Calculated properties

## SnSSe (C2/m), sheet, 1 layer
PBE+D3(BJ) results
mean distance to the nearest neighbour: 2.635 Å
height between the outermost atoms: 3.266 Å
lattice constant a: 3.747 Å
lattice constant b: 6.473 Å

## monoclinic SnMoS$_{4}$ (Cm, No. 8), free-standing 2D crystal, 2 layers
PBE+D3(BJ) results
mean distance to the nearest neighbour: 2.444 Å
height between the outermost atoms: 8.877 Å
mean spacing of the layers: 5.716 Å

## SrZn2Sb2 (P-3m1), (11-20) surface, 6.8 Å film
GGA-PBE results
mean distance to the nearest neighbour: 2.807 Å
distance between the film's outermost nuclei: 4.935 Å
shortest distance between two atoms: 2.666 Å

## AuGa2, (111) film, about 7 Å thick, with Ge for the outermost Ga
GGA-PBE results
mean distance to the nearest neighbour: 2.655 Å
height between the outermost atoms: 5.264 Å
distance from a replaced site to the nearest atom of the rest of the film: 2.688 Å

## scheelite-type CaMoO4 (I41/a), (001) surface, 11.6 Å film
GGA-PBE results
mean distance to the nearest neighbour: 1.889 Å
distance between the film's outermost nuclei: 10.58 Å
shortest distance between two atoms: 1.760 Å

## cubic germanium monotelluride(100) surface, 12.0 Å film
GGA-PBEsol results
mean distance to the nearest neighbour: 2.752 Å
distance between the film's outermost nuclei: 8.997 Å
shortest distance between two atoms: 2.737 Å

## awaruite (FeNi$_{3}$), (111) slab, 6.0 Å film
GGA-PBEsol results
mean distance to the nearest neighbour: 2.436 Å
distance between the film's outermost nuclei: 3.986 Å
shortest distance between two atoms: 2.430 Å

## tetragonal AlCu(110) surface (P4/mmm, No. 123), 18.0 Å film
GGA-PBEsol results
mean distance to the nearest neighbour: 2.562 Å
distance between the film's outermost nuclei: 16.36 Å
shortest distance between two atoms: 2.509 Å

## orthorhombic NbMo$_{5}$(010) surface (Cmmm, No. 65), 4.5 Å film
GGA-PBEsol results
mean distance to the nearest neighbour: 2.539 Å
distance between the film's outermost nuclei: 2.416 Å
shortest distance between two atoms: 2.479 Å

## alpha-bismuth triselenide, free-standing 2D crystal, 2 layers
r2SCAN+D3(BJ) results
mean distance to the nearest neighbour: 2.895 Å
height between the outermost atoms: 16.78 Å
mean spacing of the layers: 9.794 Å

## orthorhombic ordered Sn$_{0.5}$Si$_{0.5}$O$_{2}$(010) surface (Cmmm, No. 65), 6.4 Å film
LDA results
mean distance to the nearest neighbour: 1.837 Å
distance between the film's outermost nuclei: 5.765 Å
shortest distance between two atoms: 1.724 Å

## o-hafnium dioxide(100) surface (Pca2$_{1}$, No. 29), 10.5 Å film
GGA-PBE results
mean distance to the nearest neighbour: 2.010 Å
distance between the film's outermost nuclei: 10.25 Å
shortest distance between two atoms: 1.965 Å

## Si2CGe (P3m1), (11-20) surface, 7.0 Å film
GGA-PBEsol results
mean distance to the nearest neighbour: 1.982 Å
distance between the film's outermost nuclei: 6.886 Å
shortest distance between two atoms: 1.801 Å

## tetragonal ordered Sc$_{0.8}$Al$_{0.2}$N(110) surface (I4/mmm, No. 139), 6.6 Å film
GGA-PBEsol results
mean distance to the nearest neighbour: 2.109 Å
distance between the film's outermost nuclei: 4.398 Å
shortest distance between two atoms: 1.941 Å

## orthorhombic ordered NbAs$_{0.5}$P$_{0.5}$(010) surface (Imm2, No. 44), 5.1 Å film
GGA-PBE results
mean distance to the nearest neighbour: 2.517 Å
distance between the film's outermost nuclei: 3.418 Å
shortest distance between two atoms: 2.461 Å

## monoclinic ordered W$_{0.5}$Mo$_{0.5}$SSe (Cm, No. 8), free-standing 2D crystal, 1 layer
PBE+D3(BJ) results
mean distance to the nearest neighbour: 2.445 Å
height between the outermost atoms: 3.397 Å
lattice constant a: 3.224 Å
lattice constant b: 5.570 Å